r²SCAN predicts that Ag₂AuSn (P3m1, #156) (in the unit cell of Ag₂CuSn) has a mean magnitude of the group velocity on the Fermi surface of 10.34 10⁵ m/s.
PBE predicts that CoTi (Pm-3m) (on the lattice of CoFe) has a mean magnitude of the group velocity on the Fermi surface of 3.563 10⁵ m/s.
LDA predicts that Cd3Al (P4/mmm) (remark: doubtful) has a mean magnitude of the group velocity on the Fermi surface of 12.97 10⁵ m/s.
PBEsol predicts that PbSiCSn (Pmm2, #25) (in the unit cell of GeSiCSn) (remark: doubtful) has a mean magnitude of the group velocity on the Fermi surface of 8.570 10⁵ m/s.
SCAN gives AuCu3-type ScGa₃ (remark: doubtful) a mean magnitude of the group velocity on the Fermi surface of 7.338 10⁵ m/s.
PBE predicts that CoAl3 (Pm-3m) (remark: doubtful) has a mean magnitude of the group velocity on the Fermi surface of 5.504 10⁵ m/s.
WC predicts that Heusler FeCo₂Ge has a mean magnitude of the group velocity on the Fermi surface of 2.435 10⁵ m/s and a largest single-site spin moment (m_max) of 2.757 μB.
LDA predicts that PdAu₂Cu (P3m1, #156) (at a pressure of 8 GPa) (remark: doubtful) has a mean magnitude of the group velocity on the Fermi surface of 7.914 10⁵ m/s.
LDA gives HfTiN2 (P-6m2) (remark: doubtful) a mean magnitude of the group velocity on the Fermi surface of 4.404 10⁵ m/s.
Experimentally, PdFe (CuAu type, P4/mmm) has an ordered moment of 2.9 μB (for Fe, ordered state). PBE gives PdFe (Pm3̄m, #221) (remark: not the ground state) a mean magnitude of the group velocity on the Fermi surface of 2.768 10⁵ m/s, a DOS spin polarization near EF of -84.64 %, a stiffness matrix element C11 of 118.7 GPa, a stiffness matrix element C12 of 176.3 GPa, a stiffness matrix element C44 of 65.17 GPa and a largest single-site spin moment (m_max) of 3.090 μB.
PBEsol predicts that Ni3Si (Pm-3m) (-1% biaxial strain in the (001) plane) has a mean magnitude of the group velocity on the Fermi surface of 1.698 10⁵ m/s, an energy relative to the unstrained structure of 2.359 meV per atom and an average in-plane stress (σxx + σyy)/2 (tensile > 0) of -3.676 GPa.
PBEsol predicts that Pb₂Cd (I4/mmm, #139) has a mean magnitude of the group velocity on the Fermi surface of 10.49 10⁵ m/s.
r2SCAN+SOC predicts that InBiS₂ (P6̄m2, #187) (at a pressure of 3 GPa) has a mean magnitude of the group velocity on the Fermi surface of 4.002 10⁵ m/s.
vdW-DF-cx predicts that B2 CoAl (Pm3̄m, #221) (remark: doubtful) has a mean magnitude of the group velocity on the Fermi surface of 3.161 10⁵ m/s.
PBE gives δ-AuSn (ε_biax = -4.5% in the (112̄0) plane) (remark: doubtful) a mean magnitude of the group velocity on the Fermi surface of 10.03 10⁵ m/s.
PBEsol gives Mn2STe (R-3m) (+2.4% uniaxial strain along [0001], other dimensions held) a mean magnitude of the group velocity on the Fermi surface of 2.028 10⁵ m/s, a largest single-site spin moment (m_max) of 3.775 μB, an energy relative to the unstrained structure of 2.149 meV per atom and a uniaxial normal stress (compression negative) of 1.720 GPa.
PW91 gives Co₂CuAl (P4/mmm, #123) (remark: doubtful) a mean magnitude of the group velocity on the Fermi surface of 1.939 10⁵ m/s.
PW91 predicts that PdCoO₂ delafossite (under uniaxial strain of -1.5% in the [112̄0] direction) has a mean magnitude of the group velocity on the Fermi surface of 4.580 10⁵ m/s.
PBEsol gives TiGe (P6₃/mmc, #194) a mean magnitude of the group velocity on the Fermi surface of 3.068 10⁵ m/s.
LDA predicts that Ag₃P (Pmm2, #25) (remark: doubtful) has a mean magnitude of the group velocity on the Fermi surface of 7.407 10⁵ m/s.
PBE gives AuAg₃ (Cmmm, #65) (under uniaxial strain of +1.5% in the [001] direction) (remark: doubtful) a mean magnitude of the group velocity on the Fermi surface of 11.20 10⁵ m/s and an energy relative to the unstrained structure of 1.470 meV per atom.
r²SCAN gives ZnSiP2 (P4/mmm) (remark: doubtful) a mean magnitude of the group velocity on the Fermi surface of 10.27 10⁵ m/s.
PBEsol predicts that Li₂InCd (Fm3̄m, #225) (at a pressure of 2 GPa) (remark: doubtful) has a mean magnitude of the group velocity on the Fermi surface of 12.60 10⁵ m/s.
PBE gives L12 PtCu₃ (remark: doubtful) a mean magnitude of the group velocity on the Fermi surface of 5.985 10⁵ m/s.
LDA gives PbSiPAs (R3m) (at 4 GPa) a mean magnitude of the group velocity on the Fermi surface of 10.95 10⁵ m/s.
LDA gives NiCu (P6̄m2, #187) a mean magnitude of the group velocity on the Fermi surface of 3.639 10⁵ m/s.
LDA gives ZrSe (P6₃/mmc, #194) (remark: doubtful) a mean magnitude of the group velocity on the Fermi surface of 3.815 10⁵ m/s.
r2SCAN+rVV10 predicts that MgCd (Pm3̄m, #221) (remark: doubtful) has a mean magnitude of the group velocity on the Fermi surface of 12.87 10⁵ m/s.
PBEsol predicts that CoPd (Pm3̄m, #221) (remark: doubtful) has a mean magnitude of the group velocity on the Fermi surface of 2.359 10⁵ m/s.
rVV10 predicts that Pb₃Si (P3m1, #156) (remark: doubtful) has a mean magnitude of the group velocity on the Fermi surface of 5.271 10⁵ m/s.
PBEsol gives LiAg (Pm3̄m, #221) (in the unit cell of LiIn) (remark: doubtful) a mean magnitude of the group velocity on the Fermi surface of 9.007 10⁵ m/s.
PBE predicts that PtCoO₂ delafossite (biaxially strained by -2.25% in the (0001) plane, cell otherwise fixed) has a mean magnitude of the group velocity on the Fermi surface of 5.680 10⁵ m/s and an average in-plane stress (σxx + σyy)/2 (tensile > 0) of -12.38 GPa.